DFT results

crystal & space group & theory & remark & energy relative to the composition-weighted average of Cs$_2$In$_3$ and K$_2$In$_3$ in their I4/mmm forms [meV per atom] \\
\hline
tetragonal Cs1 In6 K3 & I4mm & DFT-HSE06 & doubtful: it includes the strain energy of another functional's geometry & 0.766 \\